* Pd4Sb in I4/m, (110) surface, ending in Pd over Pd and Pd: DFT (r2SCAN) work function Φ 4.76 eV
* tetragonal Zr₂₁S₈ in I4/m, tetragonal, (110) surface, top layer Zr, then S: DFT (r2SCAN) work function Φ 3.63 eV
* monoclinic Al₃Au₂Sr in C2/m, monoclinic, (001) surface, top layer a half-occupied layer of Sr, then Au: DFT (r2SCAN) work function Φ 3.15 eV
* cubic Al₁₂AuY₄ in Im3̄m, cubic, (110) surface, top layer 2 Al, then Y₂Al₂: DFT (r2SCAN) work function Φ 3.92 eV
* hexagonal Ti₆SiAs₂ in P6̄2m, hexagonal, (112̄0) surface, top layer Ti, then 2 Ti: DFT (r2SCAN) work function Φ 3.78 eV
* cubic BiNiTm in F4̄3m, cubic, (100) surface, top layer TmBi, then Ni: DFT (r2SCAN) work function Φ 3.11 eV
* EuAuAs in P63/mmc, (10-10) surface, ending in AuAs over 2 Eu: DFT (r2SCAN) work function Φ 4.62 eV
* Th3Si2 in P4/mbm, (110) surface, ending in Th over 2 Th: DFT (r2SCAN) work function Φ 3.33 eV
* tetragonal GaMg₈ in I4/mmm, tetragonal, (110) surface, top layer 3 Mg, then Mg₂Ga: DFT (r2SCAN) work function Φ 3.79 eV
* orthorhombic Ir₂CaO₆ in Pnma, orthorhombic, (010) surface, top layer CaO₂, then O: DFT (r2SCAN) work function Φ 4.28 eV
* orthorhombic Sc₅Sb₃ in Pnma, orthorhombic, (100) surface, top layer 2 Sb, then Sc: DFT (r2SCAN) work function Φ 3.80 eV
* Ti2Ta2C3 in C2/m, (100) surface, ending in half a plane of C over Ta: DFT (r2SCAN) work function Φ 5.15 eV